Calculations on an isolated neutral P–P atom pair (ΔE = E_pair − ΣE_atom, lowest electronic state identified) with scalar-relativistic ωB97M-V (remark: not checked against measurements) yield an interaction energy (1.5 Å apart) of -0.083 eV, an interaction energy (1.6 Å apart) of -2.902 eV and an interaction energy (1.8 Å apart) of -5.076 eV.
Calculations on an In atom (bonded to 5 O; 2.59 Å from the defect) at an O vacancy holding one H (charge +1; as H on metal; the missing O was bonded to 2 In and 1 Ga; nearest metals Ga at 1.6 Å, In at 2.2 Å, In at 2.6 Å, In at 3.2 Å and In at 3.6 Å) in amorphous phase of In-Ga-Zn-O with 3:1:1 cation stoichiometry with DFT-r2SCAN (remark: not checked against measurements; a learned potential made the glass; without the cell's charged background, about 0.2 eV higher per unit of positive charge; with the core hole its sign may differ) yield an initial-state In 1s binding-energy shift (relative to its element's mean in the defect-free film) of 0.76 eV and an initial-state In 1s binding-energy shift (relative to the same atom without the defect) of 0.30 eV.
With HSE06+rVV10 on r²SCAN+rVV10 geometries, we obtain for Y single atom on pristine 1T-phase PtS₂ monolayer, free-standing (remark: not checked against measurements) a barrier to pass through the sheet from its deepest site of 3.10 eV.
With r²SCAN+rVV10, we obtain for one H2O molecule in OSG (SiCOH) with one methyl group per Si atom (modeled as Si₂₂C₂₂O₃₃H₆₆) (guest at the saddle point, in the migration bottleneck of one glass model, centred 1.62 Å from the nearest atom before gas insertion, tightest contact H to O 1.94 Å) (remark: the glass is a bond-switching model) a Bader charge of the molecule of -0.02 e, a longest bond length in the molecule of 0.975 Å, a largest displacement of an atom of the glass of 0.80 Å and a strain energy of the glass of 0.18 eV.